First-principles data

Within DFT-r2SCAN, the V_Sc-H_i complex in cubic scandia (q = -2, point group C1) is found to have a bond length H-O (at the defect) of 0.983 Å, a distance H···O (to the nearest acceptor that the defect's H faces) of 1.931 Å and a net spin moment of 0 μB. The Zr_Hf-H_i complex in polar orthorhombic hafnia in Pca21 (q = +1, point group C1) was studied in DFT-r2SCAN, where its bond length H-O (at the defect) equals 0.974 Å, its distance H···O (to the nearest acceptor that the defect's H faces) equals 1.975 Å and its net spin moment equals 0 μB. The H_i-H_i complex in cubic yttria (q = 0, point group C1) was studied in DFT-r2SCAN (remark: the structure may be metastable in r2SCAN), where its bond length H-O (the shortest at the defect) equals 0.982 Å, its distance H···O (to the nearest acceptor that the defect's H nearest to O faces) equals 2 Å, its bond length H-Y (the shortest at the defect) equals 2.194 Å and its net spin moment equals 0 μB.